ScIn3GaN5 in No. 160; r2SCAN+rVV10; electron effective mass 0.13 m0
NaHgF3 in No. 161; DFT-LDA; electron effective mass 0.46 m0
W2Mo3S2Se8 in No. 8; HSE06+D3(BJ) (remark: doubtful); electron effective mass 0.60 m0
CaCdI4 in No. 12; HSE06+D3; electron effective mass 0.34 m0
Mg3ZnCd6S2Te8 in No. 1; r²SCAN; electron effective mass 0.14 m0
ScSbSe2Te in Cm; DFT-LDA (remark: doubtful: the gap is so narrow that the bands may be inverted); electron effective mass 0.50 m0
AgLiCdSiSe2S2 in No. 1; GGA-PBEsol; electron effective mass 0.20 m0
AgP2BiSe6 in No. 148; rev-vdW-DF2; electron effective mass 0.20 m0
Li4AlGa3Se8 in I-4m2; GGA-PBEsol; electron effective mass 0.17 m0
Sn2BiSbSe6 in No. 146; PBEsol+D3(BJ) (remark: doubtful: the k-points may have missed a band edge, or a crossing of bands); electron effective mass 0.19 m0
BaSr5S2Te2Se2 in Pm; r²SCAN (remark: doubtful); electron effective mass 0.40 m0
Zn4SSe2Te in No. 38; TASK; electron effective mass 0.20 m0
InAlTeS2 in No. 8; r2SCAN+D3(BJ)-ATM; electron effective mass 0.27 m0
GaSF in No. 58, sheet, 4-layer-thick film; HISS; electron effective mass 0.32 m0
MgZn2Cd3S2Se4 in Cm; r²SCAN; electron effective mass 0.15 m0
Li4LaSb3O8 in No. 107; GGA-PBEsol (remark: doubtful: the gap is so narrow that the bands may be inverted); electron effective mass 0.13 m0
Tl4CdHgSi2Te8 in No. 111; optPBE-vdW; electron effective mass 0.18 m0
Ga4Se3Te3 in No. 8; r²SCAN; electron effective mass 0.21 m0
B4TeSe3S4 in P1; DFT-LDA (remark: doubtful); electron effective mass 1.21 m0
In2PAs in No. 26; r²SCAN; electron effective mass 0.04 m0
CdGa2SnO6 in C2/c; r²SCAN; electron effective mass 0.27 m0
AgGaSe2 in Pna21; AK13; electron effective mass 0.19 m0
AlGa3O4 in No. 5; AK13; electron effective mass 0.39 m0
In4SeS3 in P1; rev-vdW-DF2; electron effective mass 0.27 m0
Hf2PtSe4S2 in No. 8; r2SCAN+D3(BJ) (remark: doubtful); electron effective mass 0.95 m0
MgZn3Ge2O8 in R-3m; GGA-PBEsol; electron effective mass 0.25 m0
NaLiZnTe2 in P3m1; DFT-LDA; electron effective mass 0.10 m0
Ag3Zn6GaB2O12 in No. 23; GGA-PBEsol (remark: doubtful: the gap is so narrow that the bands may be inverted); electron effective mass 0.22 m0
HfSn2GeO8 in No. 65; HISS+SOC; electron effective mass 0.33 m0
MoSeTe in No. 58; r²SCAN; electron effective mass 0.49 m0
Mg2HgZnS4 in I-42m; HSE; electron effective mass 0.22 m0
RbNaMgO2 in C2/c; r²SCAN; electron effective mass 0.37 m0